First-principles data

formula, symmetry, system, theory, calculated min. direct gap [eV]
Ba2CdS3, "Pnma, no. 62", -, HSE06@PBE, 3.093
C10H12N2O8S2, "P-1, no. 2", (001) in-plane biaxial strain of -1%, rVV10, 3.326